r2SCAN+D3(BJ) predicts that RuO₄ (space group C2/c) has a lowest optical phonon at the zone centre (negative if imaginary) of 50.93 cm⁻¹. r2SCAN predicts that wurtzite BeS (biaxial ε_∥ = +1.5%, (112̄0) plane) has a lowest optical phonon at the zone centre (negative if imaginary) of 166.0 cm⁻¹.